Simulation summary

Crystal & Space group & System & Method & Remark & Result \\
\hline
MoP & P$\bar{6}$m2 & potassium on the molybdenum site ($\mathrm{K_{Mo}}$), chemical-potential range limited by precipitation of the pure elements or by vacancies forming spontaneously, without other compounds as competing phases & optB86b-vdW on r²SCAN geometries & not checked against measurements & defect formation energy of dissolved K, Mo-rich chemical potentials, bulk K reference 5.00 eV; defect formation energy of dissolved K, P-rich chemical potentials, bulk K reference 3.62 eV \\
4H-SiC:V (P63mc, [V] = 1.3×10²¹ cm⁻³, 2.78% of C sites) & - & neutral dopants in a periodic supercell, hexagonal site with 4 Si neighbours, lattice fixed at the undoped host's r2SCAN values, site symmetry m, without spin-orbit coupling & r2SCAN & not checked against measurements; another form is close in energy, and other methods may prefer it & calculated mean energy of the second-lowest majority-spin V d level in the gap above the valence band edge 1.41 eV; calculated bottom of the second-lowest majority-spin V d level in the gap (above the valence band edge) 0.93 eV; calculated top of the second-lowest majority-spin V d level in the gap (above the valence band edge) 1.60 eV; filling of the second-lowest majority-spin V d level in the gap 100 %; share on V of the second-lowest majority-spin V d level in the gap 67 % \\
amorphous In-Ga-Zn oxide (In:Ga:Zn = 3:1:1) & - & O atom (bonded to 3 In and 1 Ga at 1.86 to 2.35 Å), defect-free, quenched sample 7 & LAK on r²SCAN geometries & such values missed their lab check; a learned potential made the glass & ¹⁷O C_Q -2.55 MHz \\
product complex of the gas-phase ligand exchange Rh(C2H4)2(acac) + SiH3N(CH3)2 → Rh(N(CH3)2)(C2H4)2 + SiH3OC(CH3)(CHC(CH3)(O)) & - & singlet; acac: acetylacetonate & ωB97X-D3(BJ) & - & Si–O distance (bond formed in the reaction) 1.84 angstrom; Mayer bond order of the Si–O bond formed in the reaction 1.25 \\
Ru(0001), with a quarter layer of O in hcp hollows (2×2) & - & band of the symmetric C-H stretch of CH3 bonded to Ru (one mode per cell) at the reacting site after the step Pt(MeCp)Me3 → Pt(MeCp)Me2* + Me*, 1.0 nm² cell & rev-vdW-DF2 & such values missed their lab check in r2SCAN+rVV10; the product may have lower forms & harmonic normal-mode frequency 2914 1/cm \\
amorphous Al$_2$O$_3$/amorphous InGaZn$_4$O$_7$ heterostructure & - & O atom (bonded to 2 Zn at 1.97 to 2.09 Å and 1 In at 2.18 Å; 3.8 Å from the defect's centre; 6.9 Å into the amorphous InGaZn4O7 from the interface) at N on O's site with added H (charge 0; 6.8 Å into the amorphous InGaZn4O7 from the interface) in a stack & HSE06 ΔSCF & atoms' shifts narrowly missed their lab check; one small model of the interface; includes a wider rearrangement of the stack & ΔBE (O 1s, same atom, with defect minus without) -0.05 eV \\
α-cristobalite SiO$_2$(101) surface with a single-silanol density of 4.9 nm⁻² & - & reaction O-H* + FeCp2 → O-Fe(C5H5)* + CpH (first ligand exchange), 1.63 nm² supercell & r²SCAN+rVV10 & not checked against measurements; the path was followed in a higher electronic state & product-complex energy relative to the separated reactants (products adsorbed, not yet desorbed) 0.48 eV; energy needed to release the adsorbed product into the gas phase 0.77 eV \\
m-HfO$_2$ & - & zirconium on the hafnium site paired with an interstitial nitrogen atom ($\mathrm{Zr_{Hf}}$–$\mathrm{N_{i}}$), charge +2, spin 1/2, about C1 symmetry, nucleus: Hf with 7 O at 2.03 to 2.26 Å and 1 N at 2.93 Å, 2.93 Å from the atom with the most spin & DD-PBE0 on HSE06 geometries & the isotropic part lacks core polarization & ¹⁷⁷Hf Fermi contact hyperfine interaction 21.3 MHz; dipolar ¹⁷⁷Hf hyperfine coupling constant T (A∥ = a$_{iso}$ + 2T) 1.68 MHz \\
SnAg$_3$ & Pmmn & (001) cleavage, D0a structure, axes b < c < a, cleaved between planes 1.75 Å apart, mixed Ag/Sn termination on both surfaces & r2SCAN & - & cohesive stress at a rigid separation of 0.15 Å 4.70 GPa; cohesive stress at a rigid separation of 0.3 Å 7.35 GPa; cohesive stress at a rigid separation of 0.45 Å 8.55 GPa; cohesive stress at a rigid separation of 0.6 Å 8.86 GPa; cohesive stress at a rigid separation of 0.8 Å 8.45 GPa; cohesive stress at a rigid separation of 1.05 Å 7.24 GPa \\
alpha-GaN & - & interstitial molybdenum atom ($\mathrm{Mo_{i}}$), spin-3/2 center with charge +3, near-Cs symmetry & DD-PBE0 on HSE06 geometries & - & combined contribution of all gallium atoms to the net spin magnetisation 0.20 electrons; combined contribution of all molybdenum atoms to the net spin magnetisation 2.08 electrons; combined contribution of all nitrogen atoms to the net spin magnetisation 0.72 electrons \\
ZrN & Fm$\bar{3}$m & Os in solid solution, chemical-potential range limited by precipitation of the pure elements or by vacancies forming spontaneously, without other compounds as competing phases & optB86b-vdW on r²SCAN geometries & the same calculation in r2SCAN missed its lab check & equilibrium activation energy for diffusion by the N vacancy mechanism, relative to its most stable site (Zr-rich limit) 3.19 eV; activation energy for N-vacancy-mediated diffusion at equilibrium under N-rich conditions, referenced to the most stable site 10.64 eV \\
amorphous multicomponent oxide with In, Ga and Zn cations in a mole ratio of 2:1:3 & - & O atom (neighbours Ga at 1.82 Å (which has 4 O), Zn at 1.97 Å (4 O), In at 2.19 Å (5 O)), undefected host, quenched structure no. 4, broadening width 1 eV, energies corrected to reproduce the experimental peak in ZnO & LAK with a full core hole on r²SCAN geometries & such values missed their lab check; a learned potential made the glass & rising-edge energy at 0.25 Mb in the O K-edge absorption spectrum 531.57 eV; center of mass of the O K-edge XAS spectrum between 528 and 548 eV 538.39 eV; X-ray absorption peak energy E$_p$ (O K edge, 1st of 4 peaks) 532.8 eV; O K-edge photoabsorption peak location (no. 2 of 4) 537.2 eV; E$_{peak}$ (O K-edge absorption, peak 3 of 4) 544.0 eV; energy position of peak 4 of 4 in the O K-edge X-ray absorption near-edge structure 546.1 eV \\
NbP & I4$_1$md & freestanding 0.67 nm thick membrane with (100) surface orientation, made, 4 atomic planes, ordered array of 2.6 H adatoms per nm² on the upper surface & RPBE on rescaled r²SCAN geometries & - & N(E$_F$) per atom of the conductor 0.633 states/(eV atom) \\
clean Si(100) surface with the p(2×2) buckled-dimer reconstruction & - & one impact of a neutral 50 eV Ar atom, normal incidence aimed 1.31 Å from one Si and 0.90 Å from another, these lying 0.7 Å and 1.4 Å below the top respectively, slab at 0 K, at F$_{max}$ on the projectile & r2SCAN & not checked against measurements; one trajectory, not a mean & system potential energy measured from that of the unperturbed target and the free projectile 19.75 eV \\
amorphous InZnO_x (In/Zn = 5/1) & - & O atom (neighbours In at 2.10 Å (which has 5 O), In at 2.11 Å (5 O), In at 2.14 Å (5 O); 1.68 Å from the defect) at an O vacancy (charge +2; the missing O was bonded to 3 In and 1 Zn; nearest metals In at 2.2 Å, In at 2.3 Å, Zn at 2.7 Å, In at 2.7 Å and In at 3.4 Å), spectral broadening 1 eV, measured ZnO peak used as the energy calibration standard & LAK with a full core hole on r²SCAN geometries & such values missed their lab check; a learned potential made the glass & rising-edge energy at 0.25 Mb in the O K-edge absorption spectrum 531.24 eV; center of mass of the O K-edge XAS spectrum between 528 and 548 eV 538.25 eV; X-ray absorption peak energy E$_p$ (O K edge, 1st of 3 peaks) 532.7 eV; O K-edge photoabsorption peak location (no. 2 of 3) 535.7 eV; E$_{peak}$ (O K-edge absorption, peak 3 of 3) 546.8 eV \\
hydroxylated h-La$_2$O$_3$(0001) (10.0 OH nm⁻²) & - & band of the O-H stretch of OH bonded to three La (the lower in wavenumber of 2 such; one mode per cell) at the reacting site before the step O-H* + MoO2Cl2 → O-MoO2Cl* + HCl, 1.2 nm² surface cell & r²SCAN+rVV10 & such values missed their lab check in r2SCAN+rVV10; one of several forms of this termination & harmonic normal-mode frequency 3765 1/cm; ν$_{anh}$ (Morse estimate) 3577 1/cm; harmonic band position after H → D exchange 2740 1/cm \\
reaction Ni(PF3)* → Ni* + PF3* on Ni-terminated δ-Ni2Si(100) (axes b < a < c) precovered with 8.6 SiCl per nm² & - & supercell area of 1.05 nm² & RPBE//rev-vdW-DF2 & this method puts whole depositions too far uphill; the layer rearranges into a higher form than its reference, and a lower one may exist; the layer rearranges into a lower form than its reference; the layer has a lower arrangement that the search missed & reaction energy E$_{rxn}$, non-interacting separate adsorbates -1.04 eV \\
corundum (Al$_2$O$_3$) & - & nitrogen on the oxygen site paired with an interstitial copper atom ($\mathrm{N_{O}}$–$\mathrm{Cu_{i}}$), charge 0, atom: N with 4 Al at 1.85 to 1.97 Å and 1 Cu at 1.92 Å, part of the defect & r²SCAN ΔSCF & such values missed their lab check & N 1s core-level shift with respect to N_O in the -1 charge state 1.17 eV; initial-state term of ΔE$_B$(N 1s) (reference: N on the O site, defect charge -1) 1.43 eV; final-state component of the N 1s CLS (vs. N_O with q = -1) -0.26 eV \\
diamond-cubic Ge & Fd-3m & S on Ge's site next to Sn on Ge's site, net spin 0 μB at charge +2 and 1 μB at charge +1 & HISS & such values missed their lab check & reorganization energy in charge state +2, from the optimized geometry of charge state +1 0.04 eV; Huang–Rhys factor on the q = +2 potential energy surface, starting from the q = +1 structure 2.7; effective phonon energy ħΩ in charge state +2, along the +2/+1 configuration coordinate 15 meV; reorganization energy in charge state +1, from the optimized geometry of charge state +2 0.04 eV; Huang–Rhys factor on the q = +1 potential energy surface, starting from the q = +2 structure 2.5; effective phonon energy ħΩ in charge state +1, along the +2/+1 configuration coordinate 15 meV \\
potassium interstitial in amorphous Ni$_{55}$W$_{45}$ & - & initial guess: largest voids, structure relaxed, mean across sites & PBEsol on r²SCAN geometries & not checked against measurements; a learned potential made the glass; other atoms move most in some hops & saddle-point solution energy of the lowest-barrier hop vs. bulk K 7.48 eV \\
wurtzite-type Al$_{0.75}$Sc$_{0.25}$N containing 2.08 at.% substitutional phosphorus on an anion basis & - & unstressed, one Al$_{36}$Sc$_{12}$PN$_{47}$ SQS, +P to −P along the lowest unconstrained path located, 48 f.u. switched & HSE06 on r²SCAN+rVV10 geometries & - & calculated band gap E$_g$ (at the transition state) 3.81 eV \\
β-Si3N4(0001) with 6.0 NH2 and 6.0 NH per nm² & - & etch step (*N)2(*NH)Si(NH2) + HF(g) → (*N)(*NH)SiF(NH2) + *NH (HF breaking the Si-N back bond (to *N), with a neighbouring group of the surface as the proton's relay), 1.50 nm² cell & RPBE//r²SCAN+rVV10 & not checked against measurements & product energy with respect to the separated reactants 0.09 eV; reaction energy from the separated reactants to the product, at the best site found 0.04 eV \\
clean β2(2×4) reconstruction of GaAs(001) & - & reaction AsH2C(CH3)3(g) → AsHC(CH3)3* + H* (dissociative adsorption) at the two atoms of one dimer (bare As and bare As), upper dimer, 2.55 nm² supercell & transition-state theory on HSE06-D3(BJ)//r²SCAN+rVV10 & r2SCAN+rVV10 missed its lab check on barriers; a higher saddle may lie on the way; the adsorbed state is at another site & log10 k (s⁻¹) for barrier crossing from the adsorbed state, 400 °C -8.3; log10 k (s⁻¹) for barrier crossing from the adsorbed state, 550 °C -4.3; log10 k (s⁻¹) for barrier crossing from the adsorbed state, 700 °C -1.5 \\
elementary step (CH$_3$)$_3$CNH$_2$* → CH$_3$C(CH$_2$)(CH$_3$)NH$_2$* + H* on EtCp-covered Rh(111) (1.9 EtCp nm⁻²) & - & supercell area of 1.57 nm² & harmonic transition-state theory on r²SCAN+rVV10//rev-vdW-DF2 & the same calculation in rev-vdW-DF2 missed its lab check on clean surfaces' barriers; the slab's lower magnetic state isn't used; may be too fast, as any rise to the separated fragments isn't counted & decadic logarithm of the forward rate coefficient in s⁻¹ at 200 °C 5.7; decadic logarithm of the forward rate coefficient in s⁻¹ at 300 °C 6.9; decadic logarithm of the forward rate coefficient in s⁻¹ at 400 °C 7.7 \\